Crystal  Case  Method  Remark  Minimum bond distance r_min(Ge–Cl) [Å]  Maximum bond distance r_max(Ge–Cl) [Å]  Height z (z = 0 at the top heavy atom of the adsorbate-free surface) [Å]
O(2×2)/Ru(0001) surface with hcp-site O at 1/4 ML coverage  Ge atom (bonded to 4 Cl) of intact adsorbed GeCl4, surface coverage 0.99 nm⁻²  r²SCAN+rVV10  at best metastable, as a reacted form is lower  2.12  2.20  2.7